DFT results

[revTPSS] Sc4BSb2 (space group I4/mmm): formation energy = -0.81 eV per atom
[DFT (r2SCAN)] RhSc2Mg (space group P4/mmm): formation energy = -0.57 eV per atom
[WC] CoPbS2 (space group P4/nmm) (remark: doubtful: it includes the strain energy of another functional's geometry): formation energy = -0.38 eV per atom
[SevenNet-l3i5 (machine-learned potential)] Zn2STe (space group R3m): formation energy = -0.57 eV per atom